First-principles data

Within r²SCAN + T-matrix and Boltzmann transport, substitutional Nb on the Ga site in zinc-blende GaAs [F-43m, #216] (net charge +1, 1 unpaired e⁻, 1E20 defects/cc, free-carrier scattering omitted) (remark: this method missed its lab check on dopants that give free carriers; the defect's scattering is probably a little low; leaves out scattering by the defect's spin or reorientation; sensitive to a small gap between the defect's levels) is found to have a κ_lat(200 K) of 32.5 W/mK, a κ_lat(400 K) of 18.8 W/mK and a κ_lat(600 K) of 13.3 W/mK.
Al in an interstitial position in beta-Ga2O3 [C2/m, #12] (direction-averaged, q = +3, n_def = 1e20 cm⁻³, carrier-phonon scattering not included) was studied in PBEsol (partly with r²SCAN force constants) + T-matrix and Boltzmann transport (remark: the same calculation in r2SCAN missed its lab check on dopants that give free carriers; the defect's scattering is probably a little low), where its κ_lat(200 K) equals 16.2 W/mK, its κ_lat(400 K) equals 8.95 W/mK and its κ_lat(600 K) equals 6.37 W/mK.
Within HSE06 (partly with r²SCAN force constants) + T-matrix and Boltzmann transport, substitutional Ti on the Al site in 2H-AlN (charge state -1, 2 unpaired electrons, free-carrier scattering neglected, defect concentration 1 × 10²⁰ cm⁻³, directionally averaged) (remark: the same calculation in r2SCAN missed its lab check on dopants that give free carriers; the defect's scattering is probably a little low; leaves out scattering by the defect's spin or reorientation) is found to have a κ_lat(200 K) of 227 W/mK, a κ_lat(400 K) of 118 W/mK and a κ_lat(600 K) of 83.1 W/mK.
Within PBEsol (partly with r²SCAN force constants) + T-matrix and Boltzmann transport, a vacancy on the Ga sublattice of zinc-blende GaSb [F-43m, #216] (q = -3, n_def = 1 × 10²⁰ cm⁻³, no scattering by free carriers) (remark: the same calculation in r2SCAN missed its lab check on dopants that give free carriers; the defect's scattering is probably a little low; from a small supercell, whose images affect the defect strongly; the host's gap nearly or wholly closes in this functional; a lower structure may have been missed; this charge state may not be the stable one) is found to have a κ_lat(200 K) of 14.1 W/mK, a κ_lat(400 K) of 8.82 W/mK and a κ_lat(600 K) of 6.45 W/mK.